{"formula": "ZnSnWSe₅", "sg": "#14", "xc": "a learned potential, on a structure that the potential relaxed and DFT didn't", "MLIP-relaxed volume (no DFT relaxation) [A^3/atom]": 28.70, "MLIP formation energy (MLIP-relaxed structure, no DFT relaxation) [eV atom⁻¹]": -0.305, "ML-potential decomposition energy (negative if stable, structure relaxed by the potential and not by DFT) [meV/atom]": 325}
{"formula": "Zr₂Mn₅Sn₃", "sg": "#139", "xc": "DFT (r2SCAN)", "mean atomic volume [A^3/atom]": 18.9}
{"formula": "MgScAlO4", "sg": "R3m", "xc": "DFT (r2SCAN)", "E_f [eV atom⁻¹]": -3.38}
{"formula": "Ga₂MoO₅", "sg": "#12", "xc": "DFT (r2SCAN)", "mass per unit volume [g/cm3]": 5.67, "decomposition energy (negative if stable) [meV/atom]": 267, "E_coh [eV atom⁻¹]": 5.02, "total density of states (TDOS) at E_F [per eV per atom]": 0.13}
{"formula": "Mn3WO6", "sg": "R-3", "xc": "hybrid DFT (HSE06)", "E_f [eV atom⁻¹]": -2.05}
{"formula": "HgGeMoBr₆", "sg": "#2", "xc": "r2SCAN+rVV10", "total magnetic moment per atom [μ_B/atom]": 0.00}
{"formula": "Cs₂Sn₂Se₃", "sg": "#198", "case": "(210) facet", "xc": "r2SCAN+rVV10", "surface energy σ [J/m2]": 0.23}
{"formula": "K₃BaNb₄O₁₂", "sg": "#229", "case": "(100) facet", "xc": "DFT (r2SCAN)", "surface energy σ [J/m2]": 1.01}
{"formula": "Ti₅Cu₈Ga₃", "sg": "#221", "xc": "DFT (PBEsol)", "mass per unit volume [g/cm3]": 7.43, "decomposition energy (negative if stable) [meV/atom]": 66, "total density of states (TDOS) at E_F [per eV per atom]": 0.55}
{"formula": "CaNiScO4", "sg": "P21/c", "xc": "hybrid DFT (HSE06)", "total magnetic moment per atom [μ_B/atom]": 0.00}
{"formula": "Sr₃Nb₂As₄", "sg": "#12", "xc": "DFT (r2SCAN)", "E_f [eV atom⁻¹]": -0.89}
{"formula": "Fe3InO6", "sg": "Pc", "xc": "hybrid DFT (HSE06)", "max. atomic moment [Bohr magnetons]": 3.96, "magnetic polarization J [T]": 0.00, "FM stabilisation energy against the most favourable competing order [meV per magnetic atom]": -189}
{"formula": "PdIn2GeTe5", "sg": "P21", "xc": "r2SCAN+rVV10", "mass per unit volume [g/cm3]": 6.25, "decomposition energy (negative if stable) [meV/atom]": 54, "E_coh [eV atom⁻¹]": 3.23, "total density of states (TDOS) at E_F [per eV per atom]": 0.09}
{"formula": "NbMn₂C₂", "sg": "#166", "xc": "DFT (r2SCAN)", "E_f [eV atom⁻¹]": -0.23}
{"formula": "Ag2TiNbS4", "sg": "P63/mmc", "xc": "r2SCAN+rVV10", "E_f [eV atom⁻¹]": -0.98}
{"formula": "CaY2Te4", "sg": "P2/m", "xc": "r2SCAN+rVV10", "mass per unit volume [g/cm3]": 5.06, "decomposition energy (negative if stable) [meV/atom]": 13, "E_coh [eV atom⁻¹]": 4.73}
{"formula": "pyrite-type manganese disulfide", "xc": "r2SCAN+rVV10", "calculated E_g^dir [eV]": 1.21}
{"formula": "ScOsO₄", "sg": "#14", "xc": "DFT (r2SCAN)", "shear modulus [GPa]": 96, "modulus of elasticity [GPa]": 250}
{"formula": "TiTaN₃", "sg": "#161", "xc": "r2SCANh", "calculated E_g^dir [eV]": 2.16, "calculated fundamental gap including spin–orbit effects [eV]": 2.07, "mass per unit volume [g/cm3]": 8.23, "decomposition energy (negative if stable) [meV/atom]": 127}
{"formula": "MgHfAl", "sg": "#162", "xc": "DFT (r2SCAN)", "total magnetic moment per atom [μ_B/atom]": 0.00}
{"formula": "Ir₂AsP₃", "sg": "#4", "case": "reaction: uptake_O2", "xc": "the RPA on a reaction (on r2SCAN's orbitals)", "exothermicity of O₂ uptake (RPA) [eV per molecule]": 4.97}
{"formula": "Rb₃K₃P₂", "sg": "#156", "xc": "DFT (r2SCAN)", "E_f [eV atom⁻¹]": -0.32}
{"formula": "LiNbMnAl", "sg": "#216", "xc": "DFT (r2SCAN)", "total magnetic moment per atom [μ_B/atom]": 0.50}
{"formula": "ThFe₂B₂", "sg": "#65", "xc": "PBEsol+DMFT at 600 K with a fixed double counting, paramagnetic", "energy gap from paramagnetic DMFT [eV]": 0.0, "m*/m_band (DMFT)": 1.54, "linear specific-heat coefficient γ (DMFT, per f.u.) [mJ/(mol K²)]": 23.1, "highest DMFT-calculated instantaneous local moment along the quantization axis [Bohr magnetons]": 1.83, "largest screened local moment along one axis from paramagnetic DMFT [Bohr magnetons]": 0.52}